DFT results

We ran LDA on PBEsol geometries on anti-site disordering in rhombohedral Al5Mo (space group R-3c) (long-range order parameter S = 0.74, with 1 fully ordered and 0 fully disordered) and found that its N(EF) is 0.34 states/(eV atom) and its per-atom energy increase over the pristine crystal is 0.077 eV atom⁻¹.

When a freestanding 1.2-nm-diameter nanowire oriented along the [100] direction of cubic PtAl (space group P2_13) (modeled as a periodic Al19Pt19 cell of 38 atoms) is calculated with PBEsol on rescaled r2SCAN geometries, the N(EF) is 0.417 states/(eV atom).

When Ta lattice sites left vacant at random in trigonal Ta2N (space group P-3m1) (Ta-site fraction 9%, overall site fraction 6.1/100) is calculated with LDA on PBEsol geometries, the N(EF) is 0.39 states/(eV atom).

When Cl randomly substituted for N in tetragonal Mo2N (space group I4_1/amd) (N-site fraction 9%, overall site fraction 3.1/100) is calculated with DFT (PBEsol) (remark: the perfect host distorts too; even the perfect host changes shape in PBEsol, so it may not keep this structure; not fully relaxed), the N(EF) is 0.61 states/(eV atom).